Computed values

Calculations on LaPdSn (P-6m2) with r2SCAN+SOC yield a V/N of 25.2 Å3/atom.